Computed values

| formula | space group | case | theory | remark | result |
|---|---|---|---|---|---|
| bismuth orthophosphate (BiPO4) | P21/m, No. 11 | Pb replacing Bi | r2SCAN with HSE06 band edges | - | transition level above valence band (0/-1) 1.34 eV; transition level below conduction band (0/-1) 3.94 eV |
| lithium metatantalate (LiTaO3) | Pnma, No. 62 | missing Ta atom | r2SCAN with HSE06 band edges | - | zero phonon line (electron capture at charge -4) 2.46 eV; relaxation energy (electron capture at charge -4) 1.36 eV; mean phonon energy (electron capture at charge -4) 63 meV; lower bound on the Huang Rhys factor (electron capture at charge -4) 21.5; classical barrier to nonradiative capture (electron capture at charge -4) 0.22 eV; emission peak if radiative (electron capture at charge -4) 1.10 eV |
| MnHfSb2O8 | Cmmm, No. 65 | (130) surface plane, half a layer of Sb termination above 2 O, from the bulk band edges | hybrid DFT (HSE06) | - | electron affinity 4.36 eV |
| MgHg2S3 | Cmc21, No. 36 | Fe replacing Mg | hybrid DFT (HSE06) | - | transition level above valence band (+1/0) 0.86 eV; transition level below conduction band (+1/0) 0.89 eV |
| TiGeSe4 | Cmc21 | - | r2SCAN+rVV10 | - | energy of formation -0.75 eV/atom |
| sapphire (aluminium oxide) | - | C replacing Al next to H at an interstitial site | DFT (r2SCAN) | C_Al–H_i(-2) has rearranged away from the named sites | metastable transition level above valence band (-1/-2) 4.92 eV |
| Sr3ZnPdO6 | R-3c, No. 167 | N replacing O, in the growth that favours it most | r2SCAN with HSE06 band edges | - | formation energy with Fermi level in mid gap 4.20 eV |
| NiAs-type titanium monosulphide | - | (0001) surface plane, half a layer of S termination above Ti | DFT (r2SCAN) | - | tensile surface stress averaged over directions 0.9 N/m |